First-principles data

When rhombohedral Zn2Au2Mg2Sr (space group R-3m) is calculated with r2SCAN meta-GGA, the dip position in the reflection spectrum is 500 nm and the minimum reflectance of the dip is 48 %. We ran r2SCAN+rVV10 on monoclinic AuSr2As2 (space group C2/m) and found that its mean Bader basin volume V_Bader of Sr is 19.6 Å³, its mean Bader basin volume V_Bader of Au is 27.9 Å³ and its mean Bader basin volume V_Bader of As is 32.0 Å³. When tetragonal SnMgCs2S4 (space group I-4) is calculated with r2SCAN+rVV10, the average QTAIM charge of Cs is 0.81 e, the average QTAIM charge of Mg is 1.67 e, the average QTAIM charge of Sn is 1.59 e and the average QTAIM charge of S is -1.22 e. When tetragonal ZnRh2Ti3 (space group P4/mmm) is calculated with r2SCAN meta-GGA, the V/N is 15 Å3/atom.